{"formula": "HfCoNiSi2", "sg": "I-4m2", "case": "+1.5% biaxial strain in the (100) plane", "xc": "r2SCAN", "net magnetic moment μ [μB per atom]": 0.2}
{"formula": "CuCo5O8", "sg": "R-3m", "xc": "PBE+U", "net magnetic moment μ [μB per atom]": 0.0}